DFT results

When HfSr$_{2}$S$_{4}$ (Pbam) (+1% uniaxial strain along [010]) is calculated with QSGW, the computed smallest direct gap is 3.108 eV.